Simulation summary

Q: What does HSE06 give for a neutral Ti vacancy in Rh2TiSi in I4/mmm, no. 139 (32-atom cell, from the pure elements) (remark: doubtful: it includes the strain energy of another functional's geometry)?
A: The energy of formation is 3.04 eV.

Task: estimate the HSE06 result for the (100) distrontium cerate surface in Pbam, no. 55 (6.1 Å film).
Answer: computed electronic band gap 2.96 eV